Calculated properties

Th₃Bi₂La₂O₁₂ (No. 139), non-spin-polarized by r²SCAN+rVV10 -> crystallographic density Dx 8.78 g/cm3, cohesive energy of the solid 6.86 eV per atom
MnLiCsP₂ (No. 119) by DFT-PBE -> crystallographic density Dx 3.57 g/cm3, cohesive energy of the solid 3.04 eV per atom, D(EF) 0.33 per eV per atom
magnesium manganese silicate (No. 62) by r²SCAN+U -> compression modulus 129 GPa
LiVO(PO4) (P1) by r²SCAN+U+rVV10 -> volume 10.4 Å^3/atom